{"formula": "CH3N(ads) → CH2N(ads) + H(ads) on the Mo(111) surface", "xc": "harmonic transition-state theory on optB88-vdW//rev-vdW-DF2", "remark": "the same calculation in rev-vdW-DF2 missed its lab check on barriers", "log10 kf(200 °C) in s⁻¹": 8.0, "log10 kf(300 °C) in s⁻¹": 8.7, "log10 kf(400 °C) in s⁻¹": 9.3, "common logarithm of the rate constant of the back reaction in s⁻¹ per site, at 300 °C and unit coverages": 6.3}
{"formula": "Pb2ZrTiO6", "sg": "R3m", "case": "Y on Pb's site, on the 3a site with 9 O neighbours at a mean 2.77 Å", "xc": "hybrid DFT (HSE06)", "remark": "this charge state isn't settled", "nearest-neighbour Y–O distance, charge state +1 [Å]": 2.23, "displacement of Y from the lattice site in charge state +1 [Å]": 0.35, "nearest-neighbour Y–O distance, charge state 0 [Å]": 2.29, "displacement of Y from the lattice site in charge state 0 [Å]": 0.11}
{"formula": "the reaction CH2CH* → CH2* + CH* on Ru(10-11)", "xc": "harmonic transition-state theory on RPBE//rev-vdW-DF2", "log10 kf(200 °C) in s⁻¹": 4.7, "log10 kf(300 °C) in s⁻¹": 6.2, "log10 kf(400 °C) in s⁻¹": 7.2, "common logarithm of the rate constant of the back reaction in s⁻¹ per site, at 300 °C and unit coverages": -2.0}
{"formula": "Cu_Ga point defect in suspended monolayer GaS", "xc": "rev-vdW-DF2", "remark": "such values missed their lab check", "(0/-) CTL above the VBM [eV]": 1.34, "(0/-) CTL below the CBM [eV]": 1.09, "(0/-1) charge transition level relative to the vacuum level [eV]": -5.11, "(-/2-) CTL above the VBM [eV]": 2.39, "(-/2-) CTL below the CBM [eV]": 0.04, "(-1/-2) charge transition level relative to the vacuum level [eV]": -4.06}